Calculated properties

Compound & System & Functional & Remark & ⁷¹Ga QCC (C_Q) [MHz] \\
\hline
amorphous InGaZnO$_{4}$ (a-InGaZnO$_{4}$) & Ga atom (bonded to 4 O at 1.79 to 1.94 Å), undefected host, quenched structure no. 5 & r²SCAN with semicore states & such values missed their lab check; a learned potential made the glass & 27.1 \\